Computed values

Within PET-OMat-S (machine-learned potential), AsBaLi (P63/mmc) (remark: without LO-TO splitting) is found to have a maximum zone-center phonon frequency (no LO-TO splitting) of 327 cm^-1.

Within DFT-PBEsol, CoPd5 (P-62m) (biaxially strained by +2.25% in the (10-10) plane, cell otherwise fixed) is found to have a lowest zone-center optical phonon frequency (negative if imaginary) of 91.56 cm^-1.